Q: What does RPBE//rev-vdW-DF2 give for the reaction Ti(NH)Cl4* → Ti(HCl)NCl3* on N/Ti-terminated TiN(100) (remark: no saddle was found on the path)?
A: The energy of the highest point on the proposed path relative to the adsorbed reactant is 1.33 eV.

Q: What does optB88-vdW//rev-vdW-DF2 give for the reaction SiHCl2* → SiHCl* + Cl* on Si-terminated tetragonal MoSi2(112) (remark: the same calculation in rev-vdW-DF2 missed its lab check; no saddle, as the path falls straight to the products)?
A: The energy of the highest point on the proposed path relative to the adsorbed reactant is 0.26 eV.